DFT results

Crystal	Symmetry	System	Method	Remark	Transition level above valence band (+1/0) [eV]	Transition level below conduction band (+1/0) [eV]
CdAl4Sb4S	R3m	S_Sb center, position 3a, x/a = 0, y/b = 0, z/c = 0.95	HSE06	further charges may be stable	1.32	0.02